DFT results

At the MACE-MPA-0 (machine-learned potential) level, Fe$_{5}$Ir in C2/m, No. 12 shows an E$_{form}$ of 0.0 eV/atom.